Q: What does r2SCAN+rVV10 give for Mn2PdBi2 [I4/mmm]?
A: The formation energy is -0.14 eV/atom.

Q: What does r²SCAN give for CaNiAu5As3 [Cmc21]?
A: The formation energy is -0.22 eV/atom.